DFT results

r²SCAN run on amorphous InGaO_x (In/Ga = 3/1), In atom (bonded to 6 O; 3.19 Å from the defect) at an O vacancy (charge +2; the missing O was bonded to 3 In; nearest metals In at 2.5 Å, In at 2.6 Å, In at 2.9 Å, Ga at 3.1 Å and In at 3.2 Å) (remark: such values missed their lab check, which had only other elements; a learned potential made the glass; includes a lasting rearrangement of the glass) finished: ¹¹⁵In quadrupole coupling C_Q (eQV_zz/h) = 184 MHz, electric field gradient asymmetry parameter = 0.49
LAK on r2SCAN geometries run on amorphous InZnO_x (In/Zn = 5/1), In atom (with a share of the trapped electrons; neighbours O at 2.11, 2.17, 2.17 and 2.62 Å; nearest metal In at 2.78 Å; 3.29 Å from the defect) at interstitial H (charge -1; as a hydroxyl; nearest metals In at 2.7 Å, In at 2.7 Å, In at 2.9 Å, In at 3.3 Å and In at 3.3 Å) (remark: such values missed their lab check, which had only other elements; a learned potential made the glass; metals trap two of the electrons, and in HSE06 such forms are almost never as stable as charge +1; includes a lasting rearrangement of the glass) finished: ¹¹⁵In quadrupole coupling C_Q (eQV_zz/h) = -378 MHz, electric field gradient asymmetry parameter = 0.09
r²SCAN run on amorphous mixed oxide of indium, gallium and zinc in the atomic proportions 3:1:1, In atom (bonded to 6 O at 2.11 to 2.25 Å), undefected host, quenched structure no. 8 (remark: such values missed their lab check, which had only other elements; a learned potential made the glass) finished: ¹¹⁵In quadrupole coupling C_Q (eQV_zz/h) = -120 MHz, electric field gradient asymmetry parameter = 0.25
HSE06 on r2SCAN geometries run on amorphous InZnO_x (In/Zn = 1/2), In atom (bonded to 6 O; 3.30 Å from the defect) at interstitial H (charge -1; as H on metal; nearest metals Zn at 1.6 Å, Zn at 1.7 Å, Zn at 3.2 Å, Zn at 3.2 Å and Zn at 3.2 Å) (remark: such values missed their lab check, which had only other elements; a learned potential made the glass; usually not the lowest form at this charge) finished: ¹¹⁵In quadrupole coupling C_Q (eQV_zz/h) = 129 MHz
r²SCAN run on amorphous mixed oxide of indium, gallium and zinc in the atomic proportions 1:1:4, In atom (bonded to 6 O; 3.96 Å from the defect) at an O vacancy holding one H (charge -1; as H on metal; the missing O was bonded to 1 Ga and 2 Zn; nearest metals Zn at 1.4 Å, Ga at 1.8 Å, Zn at 2.0 Å, Zn at 3.4 Å and In at 3.6 Å) (remark: such values missed their lab check, which had only other elements; a learned potential made the glass; it may ionize in a larger cell; metals trap two of the electrons, and in HSE06 such forms are almost never as stable as charge +1) finished: ¹¹⁵In quadrupole coupling C_Q (eQV_zz/h) = 230 MHz, electric field gradient asymmetry parameter = 0.80
r²SCAN run on amorphous InZnO_x (In/Zn = 1/1), In atom (bonded to 5 O at 2.03 to 2.54 Å), undefected host, quenched structure no. 5 (remark: such values missed their lab check, which had only other elements; a learned potential made the glass) finished: ¹¹⁵In quadrupole coupling C_Q (eQV_zz/h) = 361 MHz, electric field gradient asymmetry parameter = 0.58
r²SCAN run on amorphous In-Zn oxide (In:Zn = 2:1), In atom (with a share of the trapped electrons; neighbours O at 2.14, 2.15, 2.15 and 2.21 Å; nearest metal In at 2.73 Å; 2.3 Å from the defect) at an O vacancy holding one H (charge -1; as H on metal; the missing O was bonded to 3 In; nearest metals In at 1.7 Å, In at 2.3 Å, In at 2.5 Å, In at 3.0 Å and In at 3.0 Å) (remark: such values missed their lab check, which had only other elements; a learned potential made the glass; the structure isn't a minimum in HSE06; it may ionize in a larger cell; metals trap two of the electrons, and in HSE06 such forms are almost never as stable as charge +1) finished: ¹¹⁵In quadrupole coupling C_Q (eQV_zz/h) = -233 MHz, electric field gradient asymmetry parameter = 0.40
HSE06 on r2SCAN geometries run on amorphous mixed oxide of indium, gallium and zinc in the atomic proportions 4:1:1, In atom (bonded to 6 O; to 7 O without the defect; 2.30 Å from the defect) at an O vacancy (charge +2; the missing O was bonded to 2 In and 1 Ga; nearest metals Ga at 2.2 Å, In at 2.3 Å, In at 2.4 Å, Zn at 3.0 Å and In at 3.0 Å) (remark: such values missed their lab check, which had only other elements; a learned potential made the glass; includes a lasting rearrangement of the glass) finished: ¹¹⁵In quadrupole coupling C_Q (eQV_zz/h) = -137 MHz
LAK on r2SCAN geometries run on amorphous In-Ga oxide (In:Ga = 2:1), In atom (bonded to 6 O; 3.23 Å from the defect) at an O vacancy holding one H (charge +1; as H on metal; the missing O was bonded to 2 In and 1 Ga; nearest metals Ga at 1.9 Å, In at 2.1 Å, In at 2.4 Å, Ga at 3.0 Å and In at 3.1 Å) (remark: such values missed their lab check, which had only other elements; a learned potential made the glass) finished: ¹¹⁵In quadrupole coupling C_Q (eQV_zz/h) = 283 MHz
LAK on r2SCAN geometries run on InGaZnO4 (amorphous, quench rate = 3 K/ps), In atom (bonded to 5 O; 3.72 Å from the defect) at an O vacancy (charge 0; the missing O was bonded to 1 In, 1 Ga and 1 Zn; nearest metals Zn at 1.5 Å, In at 1.6 Å, Ga at 2.6 Å, Ga at 3.3 Å and In at 3.7 Å) (remark: such values missed their lab check, which had only other elements; a learned potential made the glass) finished: ¹¹⁵In quadrupole coupling C_Q (eQV_zz/h) = 98 MHz
HSE06 on r2SCAN geometries run on amorphous mixed oxide of indium, gallium and zinc in the atomic proportions 2:3:1, In atom (bonded to 5 O; to 6 O without the defect; 2.60 Å from the defect) at an O vacancy with one H 3.4 Å away (charge -1; as H on metal; the missing O was bonded to 2 In, 1 Ga and 1 Zn; the metals nearest to the vacant site are In at 1.5 Å, In at 1.8 Å, In at 2.6 Å, In at 2.8 Å and Ga at 3.4 Å) (remark: such values missed their lab check, which had only other elements; a learned potential made the glass; metals trap two of the electrons, and in HSE06 such forms are almost never as stable as charge +1) finished: ¹¹⁵In quadrupole coupling C_Q (eQV_zz/h) = 178 MHz
HSE06 on r2SCAN geometries run on amorphous mixed oxide of indium, gallium and zinc in the atomic proportions 2:1:1, In atom (bonded to 6 O at 2.11 to 2.43 Å), undefected host, quenched structure no. 8 (remark: such values missed their lab check, which had only other elements; a learned potential made the glass) finished: ¹¹⁵In quadrupole coupling C_Q (eQV_zz/h) = -279 MHz
HSE06 on r2SCAN geometries run on amorphous mixed oxide of indium, gallium and zinc in the atomic proportions 3:2:1, In atom (bonded to 5 O at 2.08 to 2.20 Å), undefected host, quenched structure no. 4 (remark: such values missed their lab check, which had only other elements; a learned potential made the glass) finished: ¹¹⁵In quadrupole coupling C_Q (eQV_zz/h) = 164 MHz
HSE06 on r2SCAN geometries run on am-In2O3, In atom (bonded to 6 O; 3.84 Å from the defect) at interstitial H (charge -1; as a hydroxyl; nearest metals In at 2.6 Å, In at 2.7 Å, In at 2.8 Å, In at 3.5 Å and In at 3.6 Å) (remark: such values missed their lab check, which had only other elements; a learned potential made the glass; the structure isn't a minimum in HSE06; it may ionize in a larger cell; metals trap two of the electrons, and in HSE06 such forms are almost never as stable as charge +1; includes a lasting rearrangement of the glass) finished: ¹¹⁵In quadrupole coupling C_Q (eQV_zz/h) = -154 MHz
HSE06 on r2SCAN geometries run on amorphous In-Ga-Zn oxide (In:Ga:Zn = 1:4:1), In atom (bonded to 4 O and 1 H; to 5 O without the defect; 1.92 Å from the defect) at interstitial H (charge -1; as H on metal; nearest metals Ga at 1.8 Å, In at 1.9 Å, Ga at 2.8 Å, Ga at 3.0 Å and Zn at 3.2 Å) (remark: such values missed their lab check, which had only other elements; a learned potential made the glass; usually not the lowest form at this charge) finished: ¹¹⁵In quadrupole coupling C_Q (eQV_zz/h) = 165 MHz
HSE06 on r2SCAN geometries run on amorphous In-Ga oxide (In:Ga = 1:1), In atom (bonded to 5 O at 2.07 to 2.22 Å), defect-free, quenched sample 5 (remark: such values missed their lab check, which had only other elements; a learned potential made the glass) finished: ¹¹⁵In quadrupole coupling C_Q (eQV_zz/h) = 191 MHz
LAK on r2SCAN geometries run on amorphous mixed oxide of indium, gallium and zinc in the atomic proportions 10:1:1, In atom (bonded to 6 O; 3.27 Å from the defect) at interstitial H (charge -1; as a hydroxyl; nearest metals In at 2.7 Å, In at 2.8 Å, Zn at 2.9 Å, In at 3.2 Å and In at 3.3 Å) (remark: such values missed their lab check, which had only other elements; a learned potential made the glass; it may ionize in a larger cell; metals trap two of the electrons, and in HSE06 such forms are almost never as stable as charge +1) finished: ¹¹⁵In quadrupole coupling C_Q (eQV_zz/h) = 234 MHz
HSE06 on r2SCAN geometries run on amorphous In-Ga oxide (In:Ga = 1:5), In atom (bonded to 6 O; 3.74 Å from the defect) at an O vacancy holding two H (charge 0; as two H on metals; the missing O was bonded to 1 In and 2 Ga; nearest metals Ga at 2.0 Å, In at 2.0 Å, Ga at 2.4 Å, Ga at 3.0 Å and Ga at 3.2 Å) (remark: such values missed their lab check, which had only other elements; a learned potential made the glass; the sign means little, as η is near 1) finished: ¹¹⁵In quadrupole coupling C_Q (eQV_zz/h) = 235 MHz
HSE06 on r2SCAN geometries run on amorphous InGaO_x (In/Ga = 1/2), In atom (bonded to 5 O at 2.07 to 2.27 Å), undefected host, quenched structure no. 7 (remark: such values missed their lab check, which had only other elements; a learned potential made the glass) finished: ¹¹⁵In quadrupole coupling C_Q (eQV_zz/h) = 316 MHz
HSE06 on r2SCAN geometries run on amorphous InZnO_x (In/Zn = 1/3), In atom (bonded to 6 O at 2.12 to 2.37 Å), undefected host, quenched structure no. 5 (remark: such values missed their lab check, which had only other elements; a learned potential made the glass) finished: ¹¹⁵In quadrupole coupling C_Q (eQV_zz/h) = 139 MHz